DFT results

Within r²SCAN, NbWCo2 (#11) is found to have an average volume per atom of 13.7 Å³/atom.
Mo3As5 (P-4n2) was studied in r²SCAN+rVV10, where its average volume per atom equals 16.2 Å³/atom.
Ba2GeO3 (P21/c) was studied in r²SCAN, where its average volume per atom equals 19.9 Å³/atom.
Within r²SCAN, Zr4MnBi2 (#140) is found to have an average volume per atom of 23.9 Å³/atom.
AlGe5 (#65) was studied in r²SCAN, where its average volume per atom equals 22.0 Å³/atom.
Tc4GeAs3 (#146) (no spin) was studied in r²SCAN, where its average volume per atom equals 15.0 Å³/atom.
Within r²SCAN, CrTi3N4 (Pm-3m) is found to have an average volume per atom of 9.3 Å³/atom.
Fe9O10 (#2) was studied in r²SCAN+U, where its average volume per atom equals 10.4 Å³/atom.